crystal	space group	system	method	remark	result
HfGeSi4O12	C2	at 6 GPa	GGA-PBEsol	doubtful	hole effective mass (harmonic mean over directions) 4.308 m_0
triclinic Fe2 O14 P4 Sr1	#2	+3% biaxial strain in the (001) plane	rSCAN	not the ground state	hole effective mass (harmonic mean over directions) 1.831 m_0; maximum spin magnetic moment on a single atom 4.208 μ_B
monoclinic Ge1 O6 Ti2	#5	-	GGA-PBE	doubtful	hole effective mass (harmonic mean over directions) 2.445 m_0
orthorhombic ordered Mg0.5Zn0.5O	#26	-	r2SCAN meta-GGA	doubtful	hole effective mass (harmonic mean over directions) 1.205 m_0
rhombohedral ordered Zr0.8Hf0.2O2	#166	-	GGA-PBE	-	hole effective mass (harmonic mean over directions) 0.715 m_0
hexagonal ordered PbS0.25Se0.75	#187	-	SCAN	-	hole effective mass (harmonic mean over directions) 0.259 m_0
rhombohedral Bi2 Ca1 O6 Sn1	#148	+1.5% biaxial strain in the (0001) plane	SCAN	doubtful	hole effective mass (harmonic mean over directions) 3.760 m_0
orthorhombic ordered Ga0.6Al0.4Sb	#44	-	GGA-PBE	-	hole effective mass (harmonic mean over directions) 0.091 m_0
cubic ordered Sn0.5Si0.5O2	#216	-	PBE+U	doubtful	hole effective mass (harmonic mean over directions) 2.499 m_0
Sr2MgWO6	I4/m	+1.6% uniaxial strain along [001]	GGA-PBEsol	doubtful	hole effective mass (harmonic mean over directions) 2.078 m_0
tungsten diselenide	-	two-dimensional structure, -0.5% biaxial strain in its plane	r2SCAN meta-GGA	-	hole effective mass (harmonic mean over directions) 0.425 m_0; strain energy 0.937 meV atom⁻¹; average in-plane stress (tensile positive) -0.799 N/m
BAl3N2P2	Pm	-	DFT-LDA	-	hole effective mass (harmonic mean over directions) 0.413 m_0
Bi2Te2Se	-	sheet, +1.6% biaxial strain in its plane	WC	-	hole effective mass (harmonic mean over directions) 0.573 m_0
tetragonal ordered ZnS0.8Se0.2	#119	-1.2% biaxial strain in the (001) plane	GGA-PBEsol	-	hole effective mass (harmonic mean over directions) 0.346 m_0; strain energy 1.831 meV atom⁻¹; average in-plane stress (σ_xx + σ_yy)/2 (tensile > 0) -1.126 GPa
trigonal Hg1 Pb1 S2	#156	-	GGA-PBE	-	hole effective mass (harmonic mean over directions) 0.727 m_0
tetragonal Mg1 O2 Sn1	#99	-	PBEsol+D3	-	hole effective mass (harmonic mean over directions) 0.936 m_0